First-principles data

HfTi5N6 (hafnium titanium nitride) (No. 12)
functional: optB88-vdW
density of states within about 0.4 eV of the Fermi energy: 0.404 states/eV per atom

CdZn2S3 (I-4m2), (100) surface, 3.9 Å film
functional: LDA
electron affinity: 3.31 eV

Cd4SSeTe2 (No. 6), substitutional Sb on the S site (Sb(S)), substituted fraction x = 1/4
functional: rev-vdW-DF2
remark: doubtful
total magnetic moment per cell: 0.232 Bohr magnetons
maximum site-projected spin moment: 0.036 Bohr magnetons

Ti-Ta-Nb-Al compound TiTaNbAl9 (No. 42), substitutional In on the Al site (In(Al)) (next to 8 Al, 2 Ta and 2 Ti), 3.7% In-doped
functional: PBE
density of states within about 0.4 eV of the Fermi energy: 0.280 states/eV per atom

HfZr2GeO8 (No. 6), neutral Li interstitial defect (Li(i)), 24-atom cell, chemical potentials of the pure elements
functional: MACE-MPA-0 (machine-learned potential)
ΔEf: -2.19 eV

ZrTiO4 (zirconium titanium oxide), (001) surface slab, thickness ≈ 8 Å, indexed as {001} in the underlying tetragonal cell, S substituted for the outermost O
functional: PBEsol
electron affinity: 5.51 eV

HfSnMoS6 (hafnium tin molybdenum sulfide), 2D sheet
functional: HSE06@PBE
valence band maximum below the vacuum level: 5.65 eV

RuIr3Ni2Si3 (P3m1)
functional: PBEsol
density of states within about 0.4 eV of the Fermi energy: 0.686 states/eV per atom